| compound | space group | method | density of states at the Fermi level [per eV per atom] |
|---|---|---|---|
| tetragonal SrNi2GeP | #107 | r²SCAN | 0.58 |
| orthorhombic La6YMg2 | #69 | r²SCAN | 1.26 |